First-principles data

NaPSe3 (space group P-1) by r²SCAN → me* 0.69 m_e
C2SbSnZr4 (space group #187), neutral V_{Zr} (site 1 of 2), 32-atom cell by r²SCAN → average outward displacement of the defect's nearest neighbors 0.134 Å, maximum host-atom displacement 0.134 Å
CoI3 (space group R-3), sheet, 3 layers by HSE12s+SOC → calculated minimum direct energy gap 1.466 eV
CGe3Si2(1 0 0) (space group #119), 5.5 Å film, hydrogen-capped by vdW-DF3-opt2 (remark: doubtful: it includes the strain energy of another functional's geometry) → surface energy referenced to the bulk and molecular H2 -0.022 J m⁻²